Calculated properties

CaAg$_2$Na$_2$Cl$_6$ in C2/m was studied in r2SCAN+rVV10, where its volume per atom equals 23.2 Å^3/atom. BaPd4P2 in Cmmm was studied in r2SCAN, where its volume per atom equals 19.2 Å^3/atom.